Task: estimate the MACE-MPA-0 (machine-learned potential) result for Cl substituting for S (site 2 of 2) in Cd3SSeTe in P3m1 (1 in 6).
Answer: substitution energy -0.1 eV

Q: What does LDA give for InAlCTe (11-20) in R3m, no. 160 (5.8 Å thin film)?
A: The ionization potential is 4.7 eV.

Task: estimate the LAK result for BC8 Si (001) (H-terminated 13.3 Å slab) (remark: doubtful: it includes the strain energy of another functional's geometry).
Answer: surface energy relative to the bulk and H2 molecules -0.146 J/m²

Q: What does r2SCAN give for B substituting for Si (site 2 of 2) in SnGeSi2O8 in P1 (1 in 4)?
A: The lattice constant a is 4.903 Å, the lattice constant b is 4.796 Å, the lattice constant c is 7.151 Å, the mean distance from the doped site to its 4 nearest neighbours is 1.459 Å and the change in volume per atom is -7.398 %.

Q: What does PBE give for the neutral Ba vacancy (V_Ba) in BaS2 in C2/c, no. 15 (24-atom host supercell)?
A: The mean outward shift of the defect site's first shell of neighbours is 0.052 Å and the largest shift of a host atom is 0.157 Å.

Q: What does rev-vdW-DF2 give for the (110) surface of PdAu in Pm-3m (13.7 Å film) (remark: doubtful: it includes the strain energy of another functional's geometry)?
A: The surface energy is 1.5 J/m².

Q: What does PBE give for neutral Fe on the Bi site (Fe_Bi) in BiFeO2S in P4mm, no. 99 (30-atom host supercell)?
A: The mean outward shift of the defect site's first shell of neighbours is -0.058 Å and the largest shift of a host atom is 0.152 Å.

Task: estimate the r2SCAN result for the (11-20) surface of CdZnSSe in P3m1 (6.1 Å film).
Answer: electron affinity 3.8 eV

Q: What does r2SCAN0 give for Sn3Ge4Si3 in P1?
A: The computed widest gap near the Fermi level is 1.517 eV and the computed gap between filled and empty levels is 1.517 eV.

Task: estimate the PBEsol result for N substituting for B in LaB6 in Pm-3m (1 in 24).
Answer: density of states within about 0.4 eV of the Fermi level 0.161 states/eV per atom

Task: estimate the PBEsol result for Si on the Ga site (Si_Ga) in Al3GaO6 in R3, no. 146 (on 1 of 4 sublattice sites).
Answer: lattice constant a 4.840 Å, lattice constant c 13.13 Å, mean distance from the doped site to its 6 nearest neighbours 1.847 Å and change in volume per atom 0.418 %

Q: What does HSE06@PBE give for MgHgS2 in R3m, no. 160?
A: The computed band gap is 1.8 eV.